Calculated properties

formula, space group, system, functional, remark, result
AuY5Te4, -, "(001)-oriented film, about 9 Å thick, orientation given in the ordered crystal's axes, with indium in place of the outermost yttrium", PBEsol, -, work function Φ 4.11 eV
Hf2CSb(11-20) slab, P6_3/mmc, d_slab = 5.1 Å, r2SCAN+SOC, -, calculated energy band gap 0.00 eV
Ru6NbTa2Ti3, P4mm, "neutral vacancy on the titanium sublattice (site 1 of 3), calculated in a cell of 24 atoms", r2SCAN, -, mean outward NN displacement Δr around the defect 0.008 Å; greatest distance moved by any host atom 0.080 Å
Nb7TaN5, Amm2, "neutral vacancy on the niobium sublattice (site 1 of 4), 26-atom simulation cell, with respect to the elemental phases", BEEF-vdW, doubtful: it includes the strain energy of another functional's geometry, energy of formation 2.48 eV